Computed values

diamond-cubic Ge, Sb–Ga defect pair (SbGe–GaGe), defect charge 0, lattice constants taken from experiment by r2SCAN -> Ge Bader charge (mean of 3 atoms, 3.0 Å from defect centre) -0.09 e, Ge Bader charge (mean of 3 atoms, 3.3 Å from defect centre) -0.01 e, Ge Bader charge (mean of 5 atoms, 4.2 Å from defect centre) 0.00 e, Ge Bader charge (mean of 3 atoms, 5.0 Å from defect centre) 0.00 e
Si₀.₅Ge₀.₅(100)-(2×1):Cl with one Cl per dimer atom, surface Ge atom (bonded to H and 3 Si; 2.0 Å below the adsorbate-free surface's top heavy atom) beside reacted trisilylamine (split into ClH8NSi3 (with Cl from the slab, with no bond to the surface) and H (on Ge)), at a coverage of 0.82/nm² by r²SCAN on r²SCAN+rVV10 geometries (remark: one random arrangement of the alloy; other products may be lower) -> ground-state partial charge on Ge from Bader analysis 0.07 e, q_Bader(Ge) with the core hole (hole charge included) -0.56 e